DFT results

Zn5CdSb4 (P-42m, No. 111) by DFT-PBEsol -> density of electronic states g(E) within roughly 0.2 eV on either side of the Fermi level 0.228 states/eV per atom